P_C + H near the SiO2/4H-SiC interface on the (11-20) face (2.1 Å into the 4H-SiC from interface 1) was studied in HSE06 hybrid DFT (remark: one site in one model; includes a wider rearrangement of the stack; not checked against measurements), where its dissociation energy to interstitial H 6.8 Å inside the 4H-SiC, Fermi level at the top of the 4H-SiC valence band equals 1.49 eV.